DFT results

ωB97M-V//ωB97X-D3(BJ) gives gaseous V(OH)(OEt)3 (name: triethoxo(hydroxo)vanadium) a contribution of vanadium 3d atomic orbitals to the molecular orbital that loses an electron on vertical ionization of 77 %, a contribution of oxygen 2p atomic orbitals to the molecular orbital that loses an electron on vertical ionization of 13 %, a proportion of the orbital losing an electron on vertical ionization that is not described by the free atoms' occupied shells of 5 % and an rms radius of the orbital vacated by ionization without geometry relaxation of 1.2 Å.